- capacitor at V = 0 (film: wurtzite AlN (0001), both electrodes: VN (111) with N termination), 8 cation planes thick, rock-salt VN strained to fit the film, abrupt single-domain model, at the interface that the polarization points away from: r2SCAN+rVV10 (remark: not checked against measurements; the electrode is strained by up to 5.6%; an electrode reconstructed) areal density of contacts from the film's Al to the electrode's V 15.4 per nm², shortest length of contacts from the film's Al to the electrode's V 2.63 Å, mean length of contacts from the film's Al to the electrode's V 3.01 Å